Simulation summary

| formula | case | theory | remark | Ga–P separation at the saddle point (shortest of 3 bonds broken in the reaction) [Å] | Ga–P separation at the saddle point (longest of 3 bonds broken in the reaction) [Å] | lower bound for the TS imaginary mode (magnitude) [cm⁻¹] |
|---|---|---|---|---|---|---|
| bare GaP(110) | etch step (*P)2(*PH)GaCl → the surface without it + GaCl(g) (GaCl leaving; once the site has reacted with 1 HCl), 1.25 nm² cell | r2SCAN+rVV10 | a structure isn't fully relaxed; it's only for a move to another site; its electronic state is in doubt; the saddle may be that of another motion | 2.94 | 5.16 | 186 |